DFT results

At the r2SCAN + one-dimensional multiphonon theory with HSE06 coupling level, P at the O position (P_{O}) in monoclinic HfO2 (on O bonded to 3 Hf at 2.08 Å on average, magnetization 0 μB per cell at charge +3 and 1 μB per cell at charge +2, not the lowest-energy form at charge +3) (remark: it has rearranged away from the named sites; one charge is never the lowest (negative U); one vibration describes it poorly; other routes probably dominate; depends on where the coupling is taken; such values missed their lab check badly, and real capture can be far faster) shows a direct multiphonon capture cross-section at 300 K (electron capture at charge +3) of 8e-16 cm².

According to HISS, H interstitial near the Ge(001) interface with GeO2 (4.2 Å on the Ge side of interface 1, coordinated by 2 Ge at charge +1 and by 1 Ge at charge -1) (remark: one site in one model; its rebonding leaves an atom further out short of a bond; the same calculation in HSE06 missed its lab check) has an effective correlation energy U (charge 0) of -0.02 eV.